At the GGA-PBEsol level, HfZrW2C2N2 in C2/m shows an electronic density of states near the Fermi level (within about 0.4 eV) of 0.421 states/eV per atom.